Simulation summary

When CHNH2* on Si-terminated NbSi2(10-12) is calculated with rev-vdW-DF2 (remark: the surface itself rearranges), the shortest adsorbate-to-substrate C–Si bond distance is 1.89 Å, the shortest adsorbate-to-substrate C–Nb bond distance is 2.50 Å, the shortest adsorbate-to-substrate N–Nb bond distance is 2.23 Å, the d(C–H) in the adsorbate is 1.10 Å, the d(C–N) in the adsorbate is 1.45 Å and the longest N-H bond length in the adsorbate is 1.03 Å.
We ran optB88-vdW//r²SCAN+rVV10 on the reaction [C2H3O2]* + HfCp(NMe2)3 → NMe2* + [C2H3O2]Hf(C5H5)(NMe2)2 (HfCp(NMe2)3 = (cyclopentadienyl)tris(dimethylamido)hafnium) at a full inhibitor layer of acetic acid (bound by AcOH + OH* → C2H3O2* + H2O; 3.4 per nm²) on amorphous SiO2 with 4.1 OH per 100 Å² of surface (1.45 nm² cell) (remark: not checked against measurements; one patch of a glass that a learned potential made; the slab has a lower form) and found that its energy change of reaction from isolated reactants to adsorbed products is -1.64 eV.